Formula & Case & Functional & Remark & Result \\
\hline
(101) surface of α-cristobalite SiO₂ with 4.9 F/nm² & ligand transfer F* + BCl3 → Cl* + BFCl2, which hands Cl to a top Si atom (originally bonded to 3 O and 1 F), 1.63 nm² cell & RPBE//r²SCAN+rVV10 & r2SCAN+rVV10 missed its lab check on barriers & forward activation barrier starting from the adsorbed reactant 1.54 eV; transition-state energy relative to the separated reactants 1.77 eV; reverse reaction barrier with the products still adsorbed 1.60 eV; overall barrier including desorption (largest rise from any state to a later one) 1.77 eV \\
amorphous InGaZnO₄ quenched at 270 K/ps & O atom (bonded to 1 In and 2 Ga at 1.78 to 2.05 Å), defect-free, quenched sample 8 & r2SCAN & such values missed their lab check; a learned potential made the glass; the sign means little, as η is near 1 & ¹⁷O quadrupolar coupling constant C_Q -5.25 MHz; asymmetry parameter η of the electric field gradient tensor 0.96 \\